Computed values

AgCuTh2N2Se2 in Pccm
functional: hybrid DFT (HSE06)
calculated minimum direct band gap: 1.87 eV
calculated band gap with SOC: 1.73 eV
ρ: 8.95 g/cm³
formation energy ΔE_cp relative to the most competing phases: 2 meV atom⁻¹

Cu2Ga2Si3P4Se4 in P-4
functional: hybrid DFT (HSE06)
calculated minimum direct band gap: 1.91 eV
ρ: 4.27 g/cm³

calcium hafnium oxide (Ca2HfO4) in P4122
functional: hybrid DFT (HSE06)
calculated minimum direct band gap: 5.94 eV

InGa3Sb3As in Pmn21
functional: hybrid DFT (HSE06)
calculated minimum direct band gap: 0.58 eV
calculated band gap with SOC: 0.37 eV

VO2F·H2O in P1
functional: hybrid DFT (HSE06)
calculated minimum direct band gap: 3.99 eV

BaHSi2B2O8F in Cm
functional: hybrid DFT (HSE06)
calculated minimum direct band gap: 7.41 eV

potassium zinc palladium oxide (K2Zn2PdO4) in P42/m
functional: hybrid DFT (HSE06)
calculated minimum direct band gap: 1.38 eV

Sc2IF5 in Pbam
functional: DFT (r2SCAN)
calculated minimum direct band gap: 2.70 eV